First-principles data

1. LaLuScAu3 in I4/mmm, #139: MACE-MPA-0 (machine-learned potential) elastic tensor component C44 27.12 GPa, Poisson's ratio (Voigt–Reuss–Hill average) 0.336, polycrystalline longitudinal sound velocity 3.295 km/s, speed of sound (shear waves, polycrystal) 1.636 km/s, elastic Debye temperature θD 193.1 K
2. HfPd2Cu in I4/mmm, #139: optB88-vdW ΔHf -0.64 eV atom⁻¹
3. Zr2SiN in R-3m, #166: PET-OMAD-S (machine-learned potential) lowest optical-branch frequency at the BZ center (negative for an imaginary mode) 131.3 cm-1
4. Sr4PbTe5 in I4/m, #87: rev-vdW-DF2 CBM effective mass 0.18 m_0
5. SnCO2Cl in C2/m, #12: r²SCAN static relative permittivity 9.6
6. ScGaN2 in R-3m, #166, uniaxial strain ∥ [0001]: +1%: WC V/N 10.5 Å³/atom
7. LaYH4 in P4/mmm, #123, superlattice period 1 + 1: DFT-LDA elastic Debye temperature θD 417.6 K
8. wurtzite BP in P6_3mc, #186, biaxial ε∥ = +0.5%, (10-10) plane: GFN1-xTB (tight binding) strain-induced change in total energy 0.762 meV/atom, average in-plane stress (tensile positive) 2.024 GPa